Within PW91, Ag2Au2SSe [Amm2] (remark: doubtful: it relaxed to a cell whose proportions differ from the given one's by over 8%) is found to have a volume per atom of 22.4 Å^3/atom.
Within PET-MAD-S 1.6+D3(BJ) (machine-learned potential), Ga4P3As [Pm] is found to have an isotropic shear modulus μ (Hill approximation) of 48.03 GPa, an E_Hill of 119.5 GPa, a νH of 0.244, a Vickers hardness HV from an empirical formula of 7.252 GPa, a polycrystalline P-wave velocity of 5.608 km/s and an isotropic aggregate VS of 3.262 km/s.